DFT results

Task: estimate the HISS result for a vanadium-for-W substitution in monoclinic WAlO4 [C2/m, No. 12] (1 out of 6).
Answer: calculated widest DOS gap near the Fermi level EF 2.936 eV, calculated gap between the highest occupied and lowest unoccupied levels 2.936 eV, net μ_spin per cell 1 μ_B and largest local magnetic moment (spin contribution) 0.843 μ_B

Task: estimate the HSE06 hybrid DFT result for La substituting for Ba (11-fold site) in Ba2SrIn [P1] (1 in 16).
Answer: substitution energy E_sub 0.27 eV